Simulation summary

| formula | space group | system | functional | remark | result |
|---|---|---|---|---|---|
| NbN | P-6m2 | interstitial W | r²SCAN | not checked against measurements | solution energy (against bulk W) 12.50 eV |
| regular Al-O bond near the interface of Al2O3 on Ga-terminated GaAs(001) | - | 1.2 Å into the amorphous Al2O3 from interface 1, the upper cation-terminated (001) face of GaAs against Al2O3, total charge 0, reaction: Al-O + H2 → Al-H + H-O | RPBE + transition-state theory with a kT/h prefactor | one path at one site in one model; not checked against measurements | log10 of the zero-point-corrected forward rate per second (at 125 °C) 0.2; log10 of the zero-point-corrected forward rate per second (at 400 °C) 5.6; log10 of the zero-point-corrected reverse rate per second (at 125 °C) 7.6; log10 of the zero-point-corrected reverse rate per second (at 400 °C) 10.0 |
| near-interfacial C atom occupying one Si site in a stack of SiO2 on the polar planes of 4H-SiC | - | 3.8 Å deep in 4H-SiC from interface 2, SiO2 on the (000-1) C face, 4-fold C-coordinated site | HISS | one site in one model; shallow levels aren't counted | stable charge across the gap of 4H-SiC 0.00 e |
| the aqueous cleavage of the Si-C bond of SiF3-CH2SiH3 (a cluster model of SiC or SiCO) by HF2⁻ | - | 3 further explicit waters, etchant at 1 mol/L, associative path | PBE0-D3(BJ)/SMD//B3LYP-D4 | this method missed its lab check; the change with temperature is unreliable | log10 of the Eyring rate per bond in s⁻¹ (80 °C, 1 mol/L of etchant) -5.1 |
| a-InGaZnO4 at a low density of 4.75 g/cm³ | - | O atom (bonded to 2 In and 2 Zn at 2.01 to 2.18 Å), no defects, quench #8 | r²SCAN | such values missed their lab check; a learned potential made the glass | quadrupole coupling C_Q of ¹⁷O 2.40 MHz; field-gradient asymmetry η 0.65 |
| thiophene adsorbed on bare α-MoO3(010) | - | not dissociated, surface concentration 0.77E14 cm-2 | r2SCAN+rVV10 | the gap nearly closes, so it's sensitive to the cell and method | deformation energy of the surface 0.01 eV; deformation energy of the adsorbate 0.00 eV; interaction energy of the deformed adsorbate and surface -0.37 eV; nonlocal dispersion term of the adsorption energy -0.23 eV |
| silylated alpha-cristobalite SiO2 (101) surface, 2.4 O-SiMe3 and 2.4 OH per square nanometer | - | etch step (*O)Si(CH3)3 + FNO(g) → (*O)SiF(CH3)2 + CH3(NO)(g) (FNO replacing CH3), 1.63 nm² surface cell | r2SCAN+rVV10 | not checked against measurements; a better way to the gas may need less; a structure isn't fully relaxed | desorption energy of the gaseous product 0.37 eV |
| reaction MoO(acac)2(OH)* + H* → MoO(acac)2* + H2O* on Mo(110) | - | acac: acetylacetonate | optB88-vdW//rev-vdW-DF2 | the same calculation in rev-vdW-DF2 missed its lab check; only an estimate, as no saddle converged | activation barrier from the separately adsorbed reactants 1.32 eV |
| gaseous SnMe(OH)3 | - | name: trihydroxo(methyl)tin | ωB97M-V//ωB97X-D3(BJ) | - | O 2p share of the orbital emptied by vertical ionization 67 %; C 2p share of the orbital emptied by vertical ionization 25 %; root-mean-square radius of the orbital emptied by vertical ionization 2.1 Å |
| complex formation in water (C5H7O2⁻ + [Co(H2O)6]³⁺ ⇌ [Co(C5H7O2)(H2O)4]²⁺ + 2 H2O) | - | ligand, in any protonation state: acetylacetonate | PBE0-D3(BJ)/SMD//B3LYP-D4 with 12 explicit outer waters | the same calculation in ωB97M-V/SMD missed its lab check; the method's mean absolute error on like measurements is 2.2 log units; a ligand is largely a radical, so the oxidation state is only formal | log10 of the binding constant at 25 °C 19.3 |
| CCH2OH adsorbed on the Co (0001) facet | - | - | optB88-vdW//rev-vdW-DF2 | the same calculation in rev-vdW-DF2 missed its lab check | formation energy (against CH4(g), H2O(g) and H2(g)) 2.23 eV |
| C | Fd-3m, cubic | Na_i diffusion, path: the lowest for long-range travel, charge +1 | r²SCAN | - | migration barrier 2.03 eV |
| amorphous 1:4:1 indium-gallium-zinc oxide | - | O atom (bonded to 3 Ga at 1.85 to 1.94 Å), no defects, quench #1 | r²SCAN | such values missed their lab check; a learned potential made the glass | quadrupole coupling C_Q of ¹⁷O 5.06 MHz; field-gradient asymmetry η 0.49 |
| ZB AsIn | - | substitutional palladium impurity at the indium site, optimal growth conditions for doping, Pd at -0.66 eV and In at -0.51 eV on a chemical-potential scale where the pure elements are 0 | r2SCAN+rVV10 with HSE06 band edges | not checked against measurements | formation energy with Fermi level at valence band top (charge -2) 3.72 eV |
| amorphous In-Ga-Zn oxide (In:Ga:Zn = 1:1:4) | - | Zn atom (bonded to 4 O; 2.80 Å from the defect) at interstitial H (charge +1; as a hydroxyl; nearest metals Zn at 2.4 Å, Zn at 2.4 Å, Zn at 2.5 Å, Zn at 2.7 Å and Zn at 2.8 Å) | r²SCAN | such values missed their lab check; a learned potential made the glass | quadrupole coupling C_Q of ⁶⁷Zn 22.7 MHz; field-gradient asymmetry η 0.51 |
| P42/nmc tetragonal Hf0.5Zr0.5O2, La on 12.5% of cation sites, compensating O vacancies on 3.12% of O sites | - | σ = 0, single SQS configuration, Hf14Zr14La4O62 | r2SCAN+rVV10 | not checked against measurements; the tetragonal cell is distorted, and is tetragonal only on average | Hill bulk modulus 204 GPa; Hill shear modulus 50 GPa |